Calculated properties

Compound & Symmetry & Theory & net magnetization [Bohr magnetons per atom] \\
\hline
Fe$_3$CuNi$_2$Ge$_2$ & Fmmm & DFT-LDA & 0.68 \\